{"compound": "Fe2Au3Ge", "space_group": "P63/mmc", "method": "rev-vdW-DF2", "remark": "doubtful: it includes the strain energy of another functional's geometry", "formation energy [eV/atom]": 0.44}
{"compound": "Ni2InCuSn4", "space_group": "P-3m1", "method": "hybrid DFT (HSE06)", "formation energy [eV/atom]": -0.13}
{"compound": "Ga4BAs2Sb3", "space_group": "Imm2", "method": "DFT-PBEsol", "formation energy [eV/atom]": -0.04}
{"compound": "TaPt6Ga", "space_group": "P4/mmm", "method": "DFT (LDA)", "formation energy [eV/atom]": -0.63}
{"compound": "TaNbP2", "space_group": "Pc", "method": "DFT (r2SCAN)", "formation energy [eV/atom]": -1.06}
{"compound": "Ti4CrS4", "space_group": "I4/m", "method": "optPBE-vdW", "formation energy [eV/atom]": -1.31}
{"compound": "BaOsGeO6", "space_group": "P-31m", "method": "DFT (r2SCAN)", "formation energy [eV/atom]": -1.71}
{"compound": "FrKNaAs", "space_group": "P-3m1", "method": "r2SCAN+D3(BJ)+SOC", "remark": "doubtful: it relaxed to a cell whose proportions differ from the given one's by over 8%", "formation energy [eV/atom]": -0.49}
{"compound": "BaCuMnSe3", "space_group": "P21/m", "method": "DFT-PBEsol", "formation energy [eV/atom]": -0.87}
{"compound": "Y2Fe2O5", "space_group": "P42/m", "method": "optB88-vdW", "remark": "doubtful: it includes the strain energy of another functional's geometry", "formation energy [eV/atom]": -2.80}
{"compound": "TiCo2Al5", "space_group": "I4/mmm", "method": "MACE-MPA-0 (machine-learned potential)", "formation energy [eV/atom]": -0.48}
{"compound": "ordered CdGeP0.5As0.5Bi", "space_group": "P1", "system": "ordered P1 structure with 50% unlike-atom pairs", "method": "DFT-PBEsol", "formation energy [eV/atom]": 0.09}
{"compound": "IrPt2PdSi4", "space_group": "Pm", "method": "DFT (r2SCAN)", "formation energy [eV/atom]": -0.70}
{"compound": "CuS", "space_group": "C2/m", "method": "MACE-MPA-0 (machine-learned potential)", "formation energy [eV/atom]": -0.09, "measured": "CuS (hexagonal, P63/mmc): formation enthalpy -53 kJ/mol"}
{"compound": "OsP6O12", "space_group": "R-3", "method": "rev-vdW-DF2", "formation energy [eV/atom]": -1.52}
{"compound": "CeNi2Al3", "space_group": "P6/mmm", "method": "DFT-PBEsol", "formation energy [eV/atom]": -0.58}